Calculated properties

r2SCAN-D4//ωB97X-D3(BJ) run on gas-phase abstraction Rh(Me-amd)(CO)2 + OH → Rh(CH3NC(CH2)NCH3)(CO)2 + H2O, Me-amd: N,N'-dimethylacetamidinate (remark: the same calculation in ωB97M-V missed its lab check on transition metals' reaction enthalpies) finished: 298 K reaction enthalpy = -100.6 kJ/mol
HSE06-D3(BJ)//r2SCAN+rVV10 run on Si0.5Ge0.5(100)-(2×1), with one H on each dimer atom, etch step (*Ge)2(*SiH)GeH + HF(g) + HF(g) → (*Ge)2(*SiH)GeF + HF(g) + H2(g) (HF replacing H, with a second HF as the proton's relay), 1.22 nm² cell (remark: not checked against measurements; one random arrangement of the alloy) finished: joint adsorption energy of both molecules prior to reaction, with negative values for bound states = -0.50 eV, ΔE (separated reactants → separated products) = -0.21 eV, reaction energy to the adsorbed products, referenced to the separated reactants, excluding desorption = -0.71 eV, ΔE_des for both gaseous products = 0.49 eV
scalar-relativistic ωB97M-V run on an isolated pair of neutral Y and Xe atoms, lowest electronic state found, classical scattering by the repulsive part of the potential, by centre-of-mass energy (remark: not checked against measurements) finished: MTCS at 100 eV = 6.12 Å², MTCS at 300 eV = 3.65 Å², MTCS at 1000 eV = 1.92 Å², MTCS at 3000 eV = 1.02 Å²
harmonic transition-state theory on RPBE//rev-vdW-DF2 run on CH₃CH₂CH₂CH₃(a) → CH₃CH₂CH₂CH₂(a) + H(a) on the Si-terminated (111) face of CoSi₂ (remark: the reactant is unbound in this method, so this means little) finished: 200 °C forward rate constant, log10(k/s⁻¹) = -2.9, 300 °C forward rate constant, log10(k/s⁻¹) = -0.3, 400 °C forward rate constant, log10(k/s⁻¹) = 1.5